First-principles data

1. V_S–V_S vacancy pair (adjacent sites, same plane) in free-standing puckered ML SnS: dielectric-dependent range-separated hybrid r2SCAN (remark: the same atoms are lower as another defect; such values missed their lab check) acceptor level (0/−1) above E$_v$ 2.04 eV, acceptor level (0/−1) below E$_c$ 1.05 eV, vacuum-referenced (0/-1) charge transition level -3.63 eV
2. a parallel bilayer of CdI2-type PbCl2 on InSe sliding from AbbA BcA to AbbA CaB stacking, sites lettered from the bottom, anions in capitals, strained to a common lattice: LDA (remark: not checked against measurements) peak interlayer shear stress (out of AbbA CaB stacking) 392 MPa
3. amorphous InGaZnO$_4$ quenched at 270 K/ps, O atom (bonded to 1 In and 2 Ga; 3.01 Å from the defect) at an O vacancy holding one H (charge -1; as H on metal; the missing O was bonded to 1 In, 1 Ga and 2 Zn; nearest metals Ga at 1.9 Å, Zn at 2.4 Å, Zn at 2.5 Å, In at 2.9 Å and Ga at 3.4 Å): LAK on r2SCAN geometries (remark: such values missed their lab check; a learned potential made the glass; it may ionize in a larger cell; metals trap two of the electrons, and in HSE06 such forms are almost never as stable as charge +1) ¹⁷O QCC (C_Q) 4.61 MHz
4. BN/CoAl(110) with mixed Al/Co termination: r2SCAN+rVV10//rev-vdW-DF2 (remark: the same calculation in rev-vdW-DF2 missed its lab check; the slab's lower magnetic state isn't used) formation energy referenced to gas-phase BH$_3$, NH$_3$ and H$_2$ -1.09 eV
5. AlN in P6$_3$mc, hexagonal, B4 phase, fixed isotropic pressure 4 GPa, tensile axis [2$\bar{1}$$\bar{1}$0], all other stresses relaxed, hydrostatic state as the reference for stress and strain: r2SCAN (remark: not checked against measurements) ideal tensile strength (first maximum of the true stress) 34.4 GPa, engineering tensile strain at peak stress 15 %
6. an adatom of Sb on free-standing monolayer h-BN: HSE06 (remark: such values missed their lab check) donor level (+1/0) above E$_v$ 0.51 eV, vacuum-referenced (+1/0) charge transition level -6.06 eV, acceptor level (0/−1) above E$_v$ 5.08 eV, vacuum-referenced (0/-1) charge transition level -1.48 eV
7. gaseous Ta(vinyl)F4, name: tetrafluoro(vinyl)tantalum: r2SCAN-D4//ωB97X-D3(BJ) (remark: not checked against measurements) vertical ionization potential 11.04 eV, adiabatic ionization energy 9.55 eV, vertical electron affinity EA_v 0.72 eV, EA_adiab 1.27 eV, VDE of the anion 1.72 eV
8. a Si dangling bond (backed by three C) with added H near the interface of SiO2 on the polar faces of 4H-SiC (model 3), 0.7 Å into the 4H-SiC from interface 1, the Si face, (0001), of 4H-SiC against SiO2: r2SCAN (remark: one site in one model; this method missed its lab check) silicon-hydrogen bond length, charge state 0 1.484 Å, harmonic Si-H stretch wavenumber, charge state 0 2207 cm⁻¹, anharmonic Si-H stretch LVM frequency, charge state 0 2139 cm⁻¹, harmonic ν̃(Si–D) for defect charge 0 1588 cm⁻¹, anharmonic Si-deuterium stretching vibrational frequency in the 0 charge state 1553 cm⁻¹